Simulation summary

Ag2LaMg2 [I4/mmm] by DFT-r2SCAN => imaginary part of the dielectric constant due to interband transitions at 0.5 eV 76, imaginary part of the dielectric constant due to interband transitions at 0.75 eV 43, imaginary part of the dielectric constant due to interband transitions at 1 eV 29, imaginary part of the dielectric constant due to interband transitions at 1.25 eV 16, imaginary part of the dielectric constant due to interband transitions at 1.5 eV 15, imaginary part of the dielectric constant due to interband transitions at 2 eV 11